Simulation summary

crystal; symmetry; theory; N(E_F) [per eV per atom]
Ni₃Sn; Pmmn; r²SCAN; 0.57